DFT results

monoclinic Cd2PbSSe2 (space group Cm, No. 8) was studied in DFT-LDA (remark: doubtful: it includes the strain energy of another functional's geometry), where its formation energy equals -0.44 eV/atom.

CaHN (space group I4mm) (on the lattice of SrHN) was studied in r2SCAN meta-GGA, where its computed band gap equals 2.06 eV.

Within PBEsol+D3(BJ), BeCuP (space group F-43m) (remark: without LO-TO splitting) is found to have a highest zone-center phonon of 424 cm-1.

orthorhombic AsNb3Sb3Ta (space group Pmm2, No. 25) was studied in DFT (PBEsol), where its elastic Debye temperature equals 329.6 K.

Within HSE06 hybrid DFT, tetragonal Cl2Cs2I2Mg (space group I4/mmm, No. 139) (under uniaxial strain of -0.75% in the [100] direction) is found to have a computed smallest direct gap of 4.491 eV, an energy relative to the unstrained cell of 0.115 meV/atom and a uniaxial stress, positive in tension of -0.132 GPa.

Sn3Ge6Si (space group R3m) was studied in rev-vdW-DF2, where its formation energy equals 0.07 eV/atom.

rhombohedral AsGa2In3Sb4 (space group R3m, No. 160) was studied in DFT (PBEsol), where its computed band gap equals 0.00 eV.

Within DFT (PBEsol), trigonal Br6CsLiRbRh (space group P3m1, No. 156) (-1.5% biaxial strain parallel to (11-20)) is found to have a static dielectric constant of 8.3.

B5Al2P4As3 (space group R3m) was studied in PET-OMAD-S (machine-learned potential), where its bulk modulus equals 114 GPa.

Within DFT (PBEsol), tetragonal Al4CoMn (space group P4/mmm, No. 123) is found to have a lattice constant a of 3.015 Å, a lattice constant c of 8.427 Å, a density of 4.808 g/cm³, a mean distance to the nearest neighbour of 2.495 Å and a mean distance from Co to its 8 nearest neighbours of 2.498 Å.

L21 AlNbRu2 (+1% biaxial strain parallel to (001)) was studied in r2SCAN meta-GGA, where its computed band gap equals 0.00 eV.

tetragonal AuBr2Cs3 (space group I4/mmm, No. 139) was studied in PBEsol+D3 (remark: without LO-TO splitting), where its highest zone-center phonon equals 89 cm-1.